Ca3Pd2Sn3 [C2/m] | PBEsol | shortest distance between two atoms 2.653 Å
Sr2Pt3AgSn4 [P-4m2], neutral tin vacancy (site 3 of 3), 30-atom simulation cell, with respect to the elemental phases | PET-OMAD-S (machine-learned potential) | defect formation energy 1.64 eV
Hf6C5O [C2/m] | r2SCAN+D3(BJ)-ATM | volume 12.3 Å³ per atom
CdSiP2 [I-42d], Zn substituting for Cd, 25% Zn | HSE06 | lattice constant a 5.618 Å | lattice constant c 10.50 Å | mean distance from the doped site to its 4 nearest neighbours 2.440 Å | change in volume per atom -2.500 %